Crystal	Symmetry	Functional	Calculated energy band gap [eV]
C₁₄H₈Se₂	#14	GW (G0W0@PBE)	4.19
Se₁₀Ti₄Zr	#164	HSE06+D3(BJ)	0.00